Simulation summary

Formula; Space group; System; Functional; Root mean square deviation (RMSD) of atomic positions from the lattice sites [Å]; Peak principal strain w.r.t. the perfect crystal of equal volume, any cell, error up to 2 percentage points [%]
NiAl; Pm-3m; randomly placed Ga atoms on Al sites, 6.1 per 100 lattice sites, or 12% of the Al sites; PBEsol; 0.01; 0.1